Computed values

Formula & System & Theory & Remark & Mean magnitude of the ²H quadrupolar coupling constant C_Q over 24 sites [MHz] & ²H C_Q magnitude (min. of 24 sites) [MHz] & Maximum magnitude of the ²H quadrupolar coupling constant C_Q over 24 sites [MHz] & Variability (1 SD) in the magnitude of the ²H QCC (C_Q) across 24 sites [MHz] & Size of the quadrupole coupling C_Q of ²H (mean over the 4 sites where it's bonded to 1 Ga) [MHz] & Size of the quadrupole coupling C_Q of ²H (mean over the 9 sites where it's bonded to 1 Ga and 1 Zn) [MHz] \\
\hline
a-InGaZnO4 (low density, 5.24 g/cc) & H on metal at an O vacancy holding one H (charge -1; with two electrons trapped on metals) & DFT-r2SCAN & such values missed their lab check, which had only other elements; a learned potential made the glass; some sites may ionize in a larger cell; some sites include a lasting rearrangement of the glass; most sites are probably less stable than at charge +1 & 0.069 & 0.040 & 0.094 & 0.015 & 0.077 & 0.071 \\